Relaxed structures from a DFT study of Mg on Ga's site next to Te on As's site in GaAs (F-43m)

They can include metastable forms and reference structures, such as a clean host or a free molecule. Learned potentials proposed many of the starting structures, and made any amorphous part.

A periodic cell (As127Ga127MgTe), relaxed in HSE06:
256
Lattice="-11.3671 11.3671 11.3671 11.3671 -11.3671 11.3671 11.3671 11.3671 -11.3671" pbc="T T T"
As 12.787 9.945 -9.946
Ga 11.367 8.526 -8.525
Ga 8.525 11.367 -8.525
As 9.949 9.949 -7.103
Ga 8.522 8.522 -5.694
As 12.791 4.264 -4.262
As 9.981 7.122 -4.284
As 7.122 9.981 -4.284
As 4.263 12.792 -4.262
Ga 8.645 5.55 -2.976
Ga 5.549 8.646 -2.975
Ga 17.05 2.845 -2.838
Ga 14.208 5.688 -2.837
Ga 11.401 8.56 -2.849
Ga 8.559 11.402 -2.849
Ga 5.688 14.209 -2.837
Ga 2.845 17.051 -2.838
Te 7.052 7.052 -1.473
As 10.014 10.014 -1.492
As 18.472 1.421 -1.422
As 4.219 4.22 -1.43
As 9.981 4.241 -1.403
As 15.63 4.264 -1.42
As 12.788 7.107 -1.419
As 4.24 9.981 -1.403
As 7.106 12.789 -1.419
As 4.264 15.631 -1.419
As 1.421 18.473 -1.421
Ga 11.367 0 0
Ga 2.81 2.811 0.007
Ga 8.521 2.831 -0.003
Ga 14.227 2.829 0.002
Ga 19.89 2.841 0
Ga 11.401 5.676 0.034
Ga 2.831 8.522 -0.003
Ga 0 11.367 0
Ga 5.676 11.402 0.034
Ga 2.829 14.227 0.002
Ga 2.841 19.891 0.001
Ga 5.549 5.55 0.12
Mg 8.642 8.642 0.117
As 7.108 -1.421 1.419
As 12.787 -1.421 1.42
As 18.475 -1.423 1.421
As -1.422 1.42 1.421
As 4.261 1.417 1.424
As 9.949 1.423 1.423
As 15.641 1.412 1.421
As 12.817 4.238 1.426
As 1.417 4.261 1.424
As -1.421 7.108 1.419
As 1.422 9.949 1.424
As 12.776 9.945 1.42
As -1.421 12.787 1.42
As 4.237 12.817 1.426
As 9.945 12.776 1.42
As 1.412 15.642 1.421
As -1.423 18.475 1.421
As 7.122 4.241 1.456
As 10.014 7.033 1.489
As 4.241 7.122 1.456
As 7.033 10.014 1.489
Ga 2.841 -0.003 2.843
Ga 8.525 0 2.842
Ga 14.208 0.001 2.838
Ga -0.004 2.841 2.843
Ga 11.372 2.842 2.847
Ga 17.052 2.846 2.837
Ga 14.214 5.682 2.848
Ga 0 8.526 2.842
Ga 2.842 11.373 2.847
Ga 0.001 14.208 2.839
Ga 5.681 14.215 2.848
Ga 2.846 17.052 2.837
Ga 5.681 2.825 2.86
Ga 2.825 5.682 2.86
Ga 8.559 5.677 2.876
Ga 11.388 8.494 2.863
Ga 5.676 8.56 2.876
Ga 8.493 11.389 2.863
As 7.105 -4.263 4.263
As 4.274 -1.42 4.254
As 9.945 -1.421 4.262
As 15.628 -1.418 4.259
As 1.423 1.424 4.26
As 7.108 1.412 4.274
As 12.79 1.418 4.265
As 18.475 1.432 4.254
As 9.951 4.238 4.291
As -1.421 4.274 4.254
As 4.263 4.264 4.266
As 15.636 4.261 4.266
As -4.264 7.105 4.263
As 1.412 7.109 4.274
As 7.106 7.107 4.263
As 12.816 7.101 4.29
As -1.421 9.945 4.262
As 9.945 9.945 4.251
As 4.237 9.952 4.291
As 1.418 12.791 4.265
As 7.101 12.816 4.29
As -1.419 15.628 4.259
As 4.261 15.636 4.266
As 1.432 18.476 4.254
Ga 5.683 -5.68 5.687
Ga 2.859 -2.84 5.671
Ga 8.523 -2.841 5.683
Ga 14.177 -2.835 5.652
Ga 0.005 0.005 5.684
Ga 5.685 -0.005 5.688
Ga 11.363 0.002 5.683
Ga 17.048 0.019 5.667
Ga 2.843 2.843 5.686
Ga 8.527 2.829 5.702
Ga 14.209 2.844 5.684
Ga -2.84 2.86 5.671
Ga -5.68 5.684 5.687
Ga -0.005 5.685 5.688
Ga 5.688 5.688 5.683
Ga 11.373 5.682 5.689
Ga -2.842 8.523 5.683
Ga 2.829 8.528 5.702
Ga 8.53 8.53 5.679
Ga 0.001 11.364 5.683
Ga 5.681 11.374 5.689
Ga 11.361 11.361 5.676
Ga -2.836 14.178 5.652
Ga 2.844 14.21 5.685
Ga 0.018 17.049 5.667
As 7.103 -7.093 7.115
As 4.263 -4.261 7.106
As 9.944 -4.263 7.104
As 15.587 -4.271 7.062
As 1.449 -1.416 7.08
As 7.105 -1.424 7.109
As 12.784 -1.418 7.103
As -1.416 1.45 7.08
As 4.269 1.424 7.103
As 9.946 1.412 7.116
As -4.262 4.264 7.106
As 1.424 4.269 7.103
As 7.106 4.264 7.105
As 12.791 4.262 7.111
As -7.094 7.104 7.115
As -1.424 7.105 7.109
As 4.264 7.106 7.105
As 9.947 7.106 7.103
As -4.263 9.944 7.104
As 1.412 9.947 7.116
As 7.105 9.948 7.103
As -1.419 12.784 7.103
As 4.261 12.791 7.111
As -4.272 15.587 7.062
Ga 8.523 -5.677 8.532
Ga 14.189 -5.681 8.527
Ga 5.681 -2.84 8.528
Ga 11.361 -2.838 8.521
Ga 2.847 0.007 8.524
Ga 8.523 -0.005 8.532
Ga 14.192 0.019 8.523
Ga 0.006 2.848 8.524
Ga 5.687 2.845 8.526
Ga 11.362 2.847 8.527
Ga -2.841 5.681 8.529
Ga 2.845 5.687 8.526
Ga 8.526 5.687 8.523
Ga -5.677 8.523 8.532
Ga -0.005 8.524 8.532
Ga 5.687 8.527 8.523
Ga 11.368 8.525 8.523
Ga -2.839 11.361 8.521
Ga 2.846 11.362 8.527
Ga 8.524 11.368 8.523
Ga -5.682 14.19 8.528
Ga 0.018 14.192 8.523
As 9.944 -7.105 9.946
As 7.102 -4.26 9.949
As 12.777 -4.262 9.947
As 4.261 -1.419 9.947
As 9.946 -1.423 9.95
As 1.448 1.449 9.943
As 7.104 1.421 9.947
As -1.42 4.261 9.947
As 4.273 4.274 9.945
As 9.943 4.267 9.947
As -4.26 7.102 9.949
As 1.421 7.104 9.947
As 7.107 7.108 9.944
As -7.105 9.945 9.946
As -1.423 9.946 9.95
As 4.267 9.943 9.947
As 9.942 9.942 9.943
As -4.262 12.778 9.947
As 12.779 1.432 9.95
As 1.432 12.779 9.95
Ga 0.021 0.022 11.336
Ga 5.681 -5.68 11.368
Ga 11.361 -5.688 11.37
Ga 2.837 -2.837 11.372
Ga 8.523 -2.842 11.367
Ga 5.681 0.001 11.367
Ga -2.837 2.838 11.372
Ga 8.525 2.841 11.365
Ga 2.858 2.858 11.365
Ga -5.681 5.681 11.369
Ga 0.001 5.681 11.367
Ga 5.69 5.69 11.365
Ga 11.362 5.69 11.366
Ga -2.843 8.524 11.367
Ga 2.841 8.526 11.365
Ga 8.525 8.525 11.366
Ga -5.688 11.361 11.37
Ga 5.69 11.362 11.366
Ga 11.356 11.357 11.369
As 7.105 -7.1 12.785
As 4.261 -4.262 12.789
As 7.101 -1.425 12.784
As 4.26 1.42 12.788
As -4.262 4.261 12.789
As 1.42 4.26 12.788
As 7.104 4.262 12.786
As -7.101 7.105 12.785
As -1.425 7.102 12.784
As 4.262 7.104 12.786
Ga 8.523 -5.677 14.204
Ga 5.681 -2.842 14.21
Ga 2.834 -0.006 14.203
Ga 8.527 -0.01 14.198
Ga -0.007 2.834 14.203
Ga 5.682 2.839 14.203
Ga -2.843 5.681 14.21
Ga 2.838 5.683 14.203
Ga 8.528 5.679 14.203
Ga -5.677 8.524 14.204
Ga -0.011 8.527 14.198
Ga 5.679 8.529 14.203
As 4.26 -1.421 15.629
As 1.418 1.418 15.627
As 7.101 1.404 15.613
As -1.421 4.26 15.629
As 4.259 4.26 15.626
As 1.404 7.101 15.613
As 7.105 7.105 15.62
Ga 5.682 -0.006 17.047
Ga 2.838 2.838 17.047
Ga -0.006 5.683 17.047
Ga 5.685 5.686 17.032
Ga 2.858 -2.843 17.067
Ga -2.844 2.858 17.067
As 1.42 -1.421 18.469
As -1.421 1.42 18.469
As 4.259 1.417 18.469
As 1.416 4.26 18.469
Ga 2.838 -0.006 19.892
Ga -0.006 2.838 19.892
As 1.404 1.404 21.31

A periodic cell (As127Ga127MgTe), relaxed in DD-r2SCAN (8.6% exact exchange):
256
Lattice="-11.3151 11.3151 11.3151 11.3151 -11.3151 11.3151 11.3151 11.3151 -11.3151" pbc="T T T"
As 12.728 9.899 -9.901
As 9.898 12.728 -9.901
Ga 11.314 8.486 -8.486
Ga 8.486 11.315 -8.486
As 9.903 9.903 -7.07
Ga 8.482 8.483 -5.668
As 9.935 7.089 -4.265
As 7.088 9.936 -4.266
As 12.732 4.244 -4.242
As 4.243 12.733 -4.242
Ga 8.607 5.522 -2.964
Ga 5.522 8.607 -2.964
Ga 16.972 2.832 -2.825
Ga 14.142 5.662 -2.824
Ga 11.349 8.52 -2.837
Ga 8.52 11.349 -2.837
Ga 5.661 14.143 -2.824
Ga 2.832 16.973 -2.825
Te 7.019 7.02 -1.467
As 9.969 9.97 -1.487
As 18.387 1.414 -1.415
As 4.199 4.199 -1.423
As 9.935 4.221 -1.397
As 15.558 4.244 -1.413
As 12.729 7.074 -1.412
As 4.22 9.936 -1.397
As 7.073 12.729 -1.412
As 4.244 15.559 -1.413
As 1.414 18.388 -1.415
Ga 11.314 0 0
Ga 2.796 2.797 0.007
Ga 8.482 2.818 -0.003
Ga 14.161 2.815 0.002
Ga 19.799 2.828 0
Ga 11.349 5.649 0.034
Ga 2.818 8.483 -0.003
Ga -0.001 11.315 0
Ga 5.649 11.349 0.034
Ga 2.815 14.162 0.002
Ga 2.827 19.799 0
Ga 5.522 5.522 0.121
Mg 8.604 8.605 0.119
As 7.075 -1.414 1.413
As 12.728 -1.415 1.413
As 18.39 -1.416 1.415
As 4.241 1.41 1.417
As 9.903 1.416 1.417
As 15.569 1.405 1.415
As 1.41 4.241 1.417
As 7.088 4.221 1.45
As 12.758 4.217 1.42
As 4.22 7.089 1.45
As 1.415 9.903 1.417
As 12.717 9.899 1.413
As -1.415 12.728 1.413
As 9.899 12.718 1.413
As 4.217 12.759 1.42
As 1.404 15.57 1.415
As 9.969 6.999 1.484
As 6.998 9.97 1.484
Ga 2.827 -0.004 2.83
Ga 8.486 0 2.829
Ga 14.142 0.001 2.825
Ga -0.004 2.828 2.83
Ga 5.655 2.811 2.848
Ga 11.32 2.829 2.834
Ga 16.973 2.833 2.824
Ga 2.811 5.655 2.848
Ga 14.149 5.656 2.835
Ga -0.001 8.486 2.829
Ga 2.828 11.32 2.834
Ga 0.001 14.143 2.825
Ga 5.655 14.15 2.835
Ga 2.833 16.974 2.824
Ga 8.52 5.649 2.863
Ga 5.649 8.52 2.863
Ga 11.337 8.454 2.851
Ga 8.454 11.337 2.851
As 7.072 -4.244 4.243
As 4.254 -1.414 4.234
As 9.898 -1.415 4.242
As 15.556 -1.412 4.239
As 1.416 1.417 4.24
As 12.731 1.411 4.246
As 18.39 1.426 4.234
As 4.243 4.244 4.247
As 15.564 4.242 4.246
As -1.415 4.255 4.234
As -4.245 7.073 4.243
As 7.073 7.074 4.243
As -1.415 9.899 4.242
As 9.899 9.899 4.232
As 1.411 12.732 4.246
As -1.413 15.556 4.239
As 4.241 15.564 4.246
As 1.425 18.391 4.234
As 7.075 1.405 4.255
As 9.905 4.217 4.273
As 1.404 7.076 4.255
As 12.757 7.069 4.272
As 4.217 9.906 4.273
As 7.068 12.758 4.272
Ga 2.846 -2.827 5.644
Ga 14.111 -2.822 5.626
Ga 16.97 0.019 5.64
Ga -2.827 2.847 5.644
Ga 11.308 11.309 5.65
Ga -2.823 14.112 5.626
Ga 0.018 16.97 5.64
Ga 5.657 -5.654 5.661
Ga 8.484 -2.829 5.657
Ga 0.005 0.005 5.658
Ga 5.658 -0.005 5.662
Ga 11.311 0.001 5.657
Ga 2.829 2.829 5.66
Ga 8.488 2.815 5.676
Ga 14.144 2.831 5.658
Ga -5.655 5.658 5.661
Ga -0.006 5.659 5.662
Ga 5.661 5.662 5.657
Ga 11.321 5.656 5.663
Ga -2.829 8.484 5.657
Ga 2.815 8.488 5.676
Ga 8.49 8.491 5.653
Ga 0.001 11.311 5.657
Ga 5.655 11.321 5.663
Ga 2.83 14.145 5.658
As 15.514 -4.252 7.028
As 1.443 -1.409 7.046
As -1.41 1.444 7.046
As -4.252 15.514 7.028
As 7.07 -7.061 7.083
As 4.243 -4.242 7.073
As 9.898 -4.243 7.071
As 7.071 -1.418 7.076
As 12.725 -1.412 7.07
As 4.249 1.417 7.071
As 9.9 1.405 7.084
As -4.243 4.244 7.073
As 1.417 4.249 7.071
As 7.072 4.244 7.073
As 12.732 4.242 7.078
As -7.061 7.071 7.083
As -1.419 7.072 7.076
As 4.244 7.073 7.073
As 9.901 7.073 7.07
As -4.244 9.899 7.071
As 1.404 9.901 7.084
As 7.072 9.902 7.07
As -1.413 12.725 7.07
As 4.241 12.733 7.078
Ga 8.484 -5.651 8.493
Ga 14.124 -5.656 8.488
Ga 5.654 -2.828 8.49
Ga 11.309 -2.826 8.482
Ga 2.834 0.006 8.484
Ga 8.484 -0.005 8.493
Ga 14.126 0.019 8.484
Ga 0.006 2.834 8.484
Ga 5.66 2.832 8.486
Ga 11.309 2.833 8.488
Ga -2.828 5.655 8.49
Ga 2.832 5.661 8.486
Ga 8.487 5.661 8.484
Ga -5.652 8.484 8.493
Ga -0.006 8.485 8.493
Ga 5.66 8.487 8.484
Ga 11.315 8.486 8.484
Ga -2.827 11.309 8.482
Ga 2.833 11.31 8.488
Ga 8.485 11.316 8.484
Ga -5.656 14.125 8.488
Ga 0.018 14.126 8.484
As 9.898 -7.073 9.901
As 7.069 -4.24 9.904
As 12.719 -4.243 9.901
As 4.241 -1.413 9.902
As 9.9 -1.416 9.904
As 1.442 1.443 9.898
As 7.07 1.414 9.902
As 12.719 1.426 9.905
As -1.414 4.241 9.902
As 9.896 4.247 9.901
As 4.254 4.254 9.9
As -4.241 7.07 9.904
As 1.414 7.071 9.902
As 7.074 7.075 9.899
As -7.073 9.899 9.901
As -1.417 9.901 9.904
As 4.247 9.897 9.901
As 9.896 9.896 9.898
As -4.243 12.719 9.901
As 1.425 12.72 9.905
Ga 5.654 -5.654 11.316
Ga 11.309 -5.662 11.318
Ga 2.824 -2.824 11.32
Ga 8.484 -2.829 11.315
Ga 0.022 0.022 11.283
Ga 5.654 0.001 11.315
Ga -2.825 2.824 11.32
Ga 2.844 2.845 11.313
Ga 8.486 2.828 11.313
Ga -5.655 5.655 11.316
Ga 0 5.655 11.315
Ga 5.664 5.664 11.313
Ga 11.309 5.664 11.314
Ga -2.83 8.485 11.315
Ga 2.827 8.486 11.313
Ga 8.485 8.486 11.314
Ga -5.663 11.309 11.318
Ga 5.663 11.31 11.314
Ga 11.303 11.304 11.317
As 7.071 -7.068 12.726
As 4.241 -4.242 12.731
As 9.9 -4.24 12.728
As 7.068 -1.419 12.725
As 4.24 1.414 12.729
As -4.243 4.241 12.731
As 1.413 4.241 12.729
As 7.071 4.242 12.728
As -7.068 7.072 12.726
As -1.419 7.069 12.725
As 4.242 7.072 12.728
As 9.898 7.075 12.73
Ga 8.484 -5.651 14.139
Ga 5.654 -2.829 14.145
Ga 2.82 -0.006 14.138
Ga 8.487 -0.011 14.133
Ga -0.007 2.821 14.138
Ga 5.656 2.825 14.138
Ga -2.83 5.655 14.145
Ga 2.825 5.656 14.138
Ga 8.489 5.653 14.138
Ga -5.652 8.485 14.139
Ga -0.012 8.488 14.133
Ga 5.653 8.489 14.138
As 7.068 1.397 15.541
As 1.396 7.069 15.541
As 7.072 7.072 15.548
As 4.24 -1.415 15.558
As 1.411 1.412 15.556
As -1.415 4.241 15.558
As 4.239 4.24 15.554
Ga 2.844 -2.831 16.989
Ga 5.656 -0.006 16.969
Ga -2.831 2.845 16.989
Ga 2.824 2.825 16.969
Ga -0.006 5.656 16.969
Ga 5.659 5.659 16.954
As 1.413 -1.415 18.385
As -1.415 1.414 18.385
As 4.239 1.41 18.384
As 1.409 4.24 18.384
Ga 2.825 -0.006 19.8
Ga -0.006 2.825 19.8
As 1.396 1.397 21.213

A periodic cell (As127Ga127MgTe), relaxed in r2SCAN:
256
Lattice="-11.3357 11.3357 11.3357 11.3357 -11.3357 11.3357 11.3357 11.3357 -11.3357" pbc="T T T"
As 12.751 9.917 -9.919
As 9.916 12.752 -9.919
Ga 11.335 8.502 -8.501
Ga 8.501 11.336 -8.501
As 9.921 9.921 -7.083
Ga 8.498 8.498 -5.678
As 12.756 4.251 -4.25
As 9.954 7.102 -4.273
As 7.101 9.954 -4.273
As 4.251 12.756 -4.25
Ga 8.623 5.532 -2.97
Ga 5.531 8.623 -2.97
Ga 17.003 2.837 -2.83
Ga 14.168 5.672 -2.829
Ga 11.37 8.536 -2.842
Ga 8.536 11.37 -2.842
Ga 5.672 14.169 -2.829
Ga 2.837 17.003 -2.83
Te 7.032 7.033 -1.469
As 9.987 9.987 -1.489
As 18.42 1.417 -1.418
As 4.206 4.207 -1.425
As 9.954 4.228 -1.399
As 15.586 4.252 -1.416
As 12.752 7.087 -1.415
As 4.228 9.954 -1.399
As 7.086 12.752 -1.415
As 4.251 15.587 -1.416
As 1.416 18.421 -1.418
Ga 11.335 0 0
Ga 2.801 2.802 0.007
Ga 8.498 2.823 -0.003
Ga 14.187 2.82 0.002
Ga 19.835 2.833 0
Ga 11.37 5.66 0.035
Ga 2.823 8.498 -0.003
Ga 0 11.336 0
Ga 5.659 11.37 0.035
Ga 2.82 14.188 0.002
Ga 2.833 19.835 0
Ga 5.531 5.532 0.122
Mg 8.619 8.62 0.118
As 7.088 -1.417 1.415
As 12.751 -1.417 1.416
As 18.423 -1.419 1.417
As 4.248 1.413 1.42
As 9.921 1.418 1.42
As 15.598 1.407 1.417
As 1.412 4.249 1.42
As 12.781 4.225 1.422
As 1.418 9.921 1.42
As 12.74 9.917 1.416
As 9.917 12.74 1.416
As -1.418 12.752 1.416
As 4.224 12.782 1.422
As 1.407 15.598 1.417
As 7.101 4.228 1.453
As 9.987 7.012 1.486
As 4.228 7.102 1.453
As 7.012 9.987 1.486
Ga 2.832 -0.004 2.835
Ga 8.501 0 2.834
Ga 14.168 0.001 2.83
Ga -0.004 2.833 2.835
Ga 11.34 2.834 2.839
Ga 17.004 2.839 2.829
Ga 14.175 5.666 2.841
Ga 0 8.502 2.834
Ga 2.833 11.341 2.839
Ga 0.001 14.169 2.83
Ga 5.665 14.175 2.841
Ga 2.838 17.005 2.829
Ga 5.665 2.816 2.853
Ga 2.816 5.666 2.853
Ga 8.536 5.66 2.869
Ga 5.659 8.536 2.869
Ga 11.357 8.469 2.856
Ga 8.469 11.358 2.856
As 4.262 -1.417 4.242
As 15.584 -1.414 4.247
As 1.419 1.419 4.248
As 18.424 1.428 4.242
As -1.417 4.263 4.242
As -1.418 9.917 4.25
As 9.917 9.917 4.239
As -1.415 15.585 4.247
As 1.428 18.425 4.242
As 7.085 -4.252 4.251
As 9.916 -1.417 4.25
As 7.088 1.408 4.262
As 12.754 1.414 4.254
As 9.923 4.225 4.281
As 15.592 4.249 4.254
As 4.251 4.251 4.255
As -4.252 7.086 4.251
As 1.407 7.089 4.262
As 7.086 7.087 4.251
As 12.78 7.081 4.28
As 4.224 9.924 4.281
As 1.413 12.755 4.254
As 7.081 12.781 4.28
As 4.249 15.593 4.254
Ga 14.136 -2.827 5.636
Ga -2.828 14.137 5.636
Ga 5.667 -5.665 5.672
Ga 2.852 -2.832 5.655
Ga 8.499 -2.834 5.667
Ga 0.005 0.005 5.668
Ga 5.669 -0.005 5.673
Ga 11.331 0.001 5.667
Ga 17.001 0.019 5.651
Ga 2.834 2.835 5.67
Ga 8.503 2.82 5.686
Ga 14.17 2.836 5.669
Ga -2.832 2.852 5.655
Ga -5.665 5.668 5.672
Ga -0.006 5.669 5.673
Ga 5.672 5.672 5.667
Ga 11.342 5.666 5.674
Ga -2.834 8.5 5.667
Ga 2.82 8.504 5.686
Ga 8.506 8.506 5.664
Ga 0.001 11.332 5.667
Ga 5.665 11.342 5.674
Ga 11.329 11.329 5.66
Ga 2.835 14.17 5.669
Ga 0.018 17.001 5.65
As 15.542 -4.26 7.041
As -4.26 15.542 7.041
As 7.083 -7.074 7.096
As 9.916 -4.251 7.084
As 4.251 -4.25 7.086
As 1.446 -1.412 7.059
As 7.084 -1.421 7.089
As 12.748 -1.414 7.083
As -1.412 1.446 7.059
As 4.256 1.42 7.084
As 9.918 1.407 7.097
As 12.755 4.249 7.091
As -4.25 4.251 7.086
As 1.419 4.257 7.084
As 7.085 4.252 7.086
As -7.074 7.084 7.096
As -1.421 7.085 7.089
As 4.251 7.086 7.086
As 9.919 7.086 7.083
As -4.252 9.917 7.084
As 1.407 9.919 7.097
As 7.085 9.92 7.083
As -1.415 12.748 7.083
As 4.249 12.756 7.091
Ga 8.499 -5.661 8.509
Ga 14.15 -5.666 8.504
Ga 5.664 -2.833 8.505
Ga 11.329 -2.831 8.498
Ga 2.839 0.007 8.5
Ga 8.499 -0.005 8.509
Ga 14.151 0.019 8.5
Ga 0.006 2.84 8.5
Ga 5.67 2.837 8.502
Ga 11.33 2.839 8.504
Ga -2.833 5.665 8.505
Ga 2.837 5.671 8.502
Ga 8.502 5.671 8.499
Ga -5.662 8.5 8.509
Ga -0.006 8.5 8.509
Ga 5.67 8.503 8.499
Ga 11.336 8.501 8.5
Ga -2.832 11.33 8.497
Ga 2.838 11.331 8.504
Ga 8.5 11.336 8.5
Ga -5.667 14.15 8.504
Ga 0.018 14.152 8.5
As 9.916 -7.086 9.919
As 12.742 -4.25 9.919
As 7.082 -4.248 9.922
As 4.248 -1.416 9.92
As 9.918 -1.419 9.922
As 1.445 1.446 9.916
As 7.083 1.417 9.92
As 12.743 1.428 9.923
As -1.416 4.249 9.92
As 4.261 4.262 9.918
As 9.915 4.255 9.919
As -4.248 7.082 9.922
As 1.416 7.084 9.92
As 7.087 7.088 9.916
As -7.086 9.917 9.919
As -1.42 9.919 9.922
As 4.254 9.915 9.919
As 9.914 9.914 9.916
As -4.251 12.742 9.919
As 1.428 12.743 9.923
Ga 5.664 -5.665 11.337
Ga 11.329 -5.672 11.339
Ga 2.829 -2.829 11.341
Ga 8.499 -2.835 11.335
Ga 0.022 0.022 11.303
Ga 5.665 0.001 11.335
Ga -2.83 2.829 11.341
Ga 8.501 2.833 11.334
Ga 2.85 2.85 11.334
Ga -5.665 5.665 11.337
Ga 0 5.665 11.335
Ga 5.674 5.675 11.334
Ga 11.33 5.674 11.334
Ga -2.835 8.5 11.335
Ga 2.833 8.502 11.334
Ga 8.5 8.501 11.334
Ga -5.673 11.33 11.339
Ga 5.674 11.331 11.334
Ga 11.324 11.325 11.337
As 7.084 -7.081 12.749
As 7.081 -1.421 12.748
As -7.081 7.085 12.749
As -1.422 7.082 12.748
As 4.248 -4.25 12.754
As 9.918 -4.247 12.751
As 4.248 1.416 12.752
As -4.25 4.249 12.754
As 1.415 4.248 12.752
As 7.084 4.25 12.751
As 4.249 7.084 12.751
As 9.916 7.088 12.753
Ga 8.499 -5.661 14.165
Ga 5.665 -2.835 14.171
Ga 2.825 -0.006 14.163
Ga 8.503 -0.011 14.159
Ga -0.007 2.826 14.163
Ga 5.666 2.83 14.164
Ga -2.835 5.665 14.171
Ga 2.83 5.667 14.164
Ga 8.504 5.663 14.164
Ga -5.662 8.5 14.165
Ga -0.012 8.503 14.159
Ga 5.663 8.505 14.164
As 4.248 -1.417 15.586
As 1.414 1.414 15.584
As 7.081 1.399 15.569
As -1.418 4.248 15.586
As 4.247 4.248 15.582
As 1.399 7.082 15.569
As 7.085 7.085 15.576
Ga 2.85 -2.836 17.02
Ga 5.666 -0.006 17
Ga 2.829 2.83 17
Ga -2.837 2.85 17.02
Ga -0.007 5.667 17
Ga 5.669 5.67 16.984
As 1.415 -1.417 18.418
As -1.418 1.416 18.418
As 4.247 1.413 18.417
As 1.412 4.248 18.417
Ga 2.83 -0.006 19.837
Ga -0.007 2.83 19.837
As 1.399 1.4 21.251
